Simulation summary

1. AgNi₂O₄ (space group R3̄m, #166): HSE06 calculated gap of one spin 2.24 eV